1. Mg2ZnS3 in Cc: r2SCAN+rVV10 (remark: without LO-TO splitting) highest optical phonon frequency at Γ 362 cm⁻¹
2. magnesium tin oxide (MgSn2O5) in Cmcm, orthorhombic, (110) surface: r²SCAN ionization potential 7.03 eV
3. cadmium manganese tin oxide (CdMnSnO4) in Imma, orthorhombic: r2SCAN+U G-modulus 44 GPa, Young's modulus of elasticity 119 GPa
4. Mg3MnTe4 in P-4m2: r2SCAN, for one domain at 0 K absolute value of the piezoelectric charge constant d33 along the c axis 0.0 pC/N
5. intermetallic AuTl2Bi in Cmcm, orthorhombic: r2SCAN+rVV10 bulk elastic modulus 42 GPa
6. magnesium copper silicide (Mg2Cu3Si) in P6_3/mmc, hexagonal: r²SCAN maximum zone-center phonon frequency without the nonanalytic correction 371 cm⁻¹
7. Ca2AsI in R-3m, rhombohedral: QSGW with the vertex bandgap Eg (QSGW + vertex) 2.84 eV, minimum direct band gap from QSGW with vertex corrections 3.20 eV
8. lithium silver fluoride (LiAg6F12) in P-1, triclinic: r²SCAN E_form -1.46 eV atom⁻¹
9. CrVO4-type indium vanadate: r²SCAN aa component of the lattice thermal conductivity tensor at 300 K (BTE with r2SCAN force constants) 14.90 W m⁻¹ K⁻¹, r2SCAN lattice thermal conductivity κL in the b direction at 300 K from the phonon Boltzmann equation 9.27 W m⁻¹ K⁻¹, κph ∥ c (300 K, BTE, r2SCAN) 11.43 W m⁻¹ K⁻¹, Λ50 at 300 K (phonon BTE, r2SCAN) 80.2 nm, direction-averaged phonon thermal conductivity of the isotopically pure crystal at 300 K from the Boltzmann transport equation with r2SCAN 11.88 W m⁻¹ K⁻¹, relative weight of four-phonon processes in the scattering of heat-conducting phonons at 300 K (r2SCAN Boltzmann transport) 6.6 %
10. lanthanum molybdenum oxide (La6MoO12) in R-3, rhombohedral: r2SCAN+rVV10 volumetric mass density 6.18 g cm⁻³, ΔE vs. competing phases 9 meV atom⁻¹, cohesive energy of the solid 6.92 eV atom⁻¹
11. tantalum telluride (Ta2Te3) in C2/m, monoclinic: r2SCAN+rVV10 volumetric mass density 9.34 g cm⁻³, ΔE vs. competing phases -20 meV atom⁻¹, cohesive energy of the solid 5.26 eV atom⁻¹, total DOS at the Fermi energy 0.32 per eV per atom
12. UHfZr2C4 in R3m: r²SCAN E_form -0.84 eV atom⁻¹
13. Ba8Zr3Sb4O24 in I4/mmm, tetragonal: G₀W₀@r2SCAN, before the exciton calculated fundamental gap from G0W0 without electron–hole interaction 5.59 eV
14. Pd2HfIn in Fm-3m: r²SCAN second-highest principal plasma energy divided by the highest 1, planar-surface αs 44 %, light transmittance τv of a layer of thickness 10 nm under daylight illumination 50 %, plasmonic quality factor −ε1/ε2 at 800 nm 0.732, R(800 nm) 67 %, difference in reflectivity between polarization directions at a wavelength of 800 nm 0 points
15. YBi3Te6 in R3m: r2SCAN+rVV10 Λ50 at 300 K (phonon BTE, r2SCAN) 23.6 nm, direction-averaged phonon thermal conductivity of the isotopically pure crystal at 300 K from the Boltzmann transport equation with r2SCAN 1.46 W m⁻¹ K⁻¹, relative weight of four-phonon processes in the scattering of heat-conducting phonons at 300 K (r2SCAN Boltzmann transport) 7.7 %
16. Zr2NbC3 in Pnma: r²SCAN net spin moment 0.00 μB per atom
17. Mg2In2S5 in P-3m1: rev-vdW-DF2 net spin moment 0.00 μB per atom
18. beryllium gallium oxide (BeGa2O4) in Pnma, orthorhombic: r2SCAN+U 4-phonon to total scattering rate ratio τ_4ph⁻¹/τ_tot⁻¹ for heat-carrying modes (phonon BTE, r2SCAN+U, 300 K) 5.0 %
19. TaBSe in R-3m, rhombohedral: the bands' velocities (r2SCAN, with PBEsol's spin-orbit correction) r2SCAN plasma energy including any spin-orbit correction 2.50 eV
20. intermetallic Sc5Ru3 in P6_3/mcm, hexagonal: r²SCAN atomic volume 18.8 Å^3/atom
21. intermetallic Mn2CuAl3(010) surface in Cmmm, orthorhombic: r²SCAN surface energy σ 1.68 J/m2
22. silver zinc gallium sulfide (AgZnGaS3) in Cm, monoclinic: HSE06 ε∞ 5.58, lowest optical phonon frequency ω_opt(Γ) 49 cm⁻¹, frequency of the highest optical mode at the Γ point (LO–TO splitting included) 413 cm⁻¹
23. barium chromium niobium oxide (Ba2CrNbO6) in P6_3/mmc, hexagonal: r²SCAN G-modulus 92 GPa, Young's modulus of elasticity 228 GPa
24. MnFe4B2P in I4/mcm, tetragonal: r²SCAN volumetric mass density 7.05 g cm⁻³, ΔE vs. competing phases 38 meV atom⁻¹, cohesive energy of the solid 5.03 eV atom⁻¹, total DOS at the Fermi energy 0.58 per eV per atom
25. barium gallium nitride (Ba3GaN3) in P6_3/m, hexagonal: r²SCAN atomic volume 22.9 Å^3/atom
26. InSb3Te6 in P2_1/m, monoclinic: r2SCAN+rVV10 volumetric mass density 6.06 g cm⁻³, ΔE vs. competing phases 72 meV atom⁻¹, cohesive energy of the solid 2.73 eV atom⁻¹
27. Cs2Hf(BO3)2 in R-3m: r²SCAN static εr 7.9
28. lithium mercury tin telluride (Li2HgSnTe4) in I-42m, tetragonal: perturbation theory (r2SCAN) high-frequency dielectric constant ε∞ used in the AMSET calculation 8.2
29. BaCu2S2 in I41/amd, (001) surface: r²SCAN ionization potential 4.16 eV
30. ordered Mg0.25Cd0.5Zn0.25Te in I-42m, tetragonal: HSE06 calculated min. direct gap 2.07 eV
31. Ca3Al2O6 (tricalcium aluminate) in I4/mmm, tetragonal: r²SCAN high-frequency dielectric constant ε∞ (r2SCAN) 3.38
32. cubic Rb3Bi in Fm-3m, cubic: r2SCAN+rVV10 E_form -0.48 eV atom⁻¹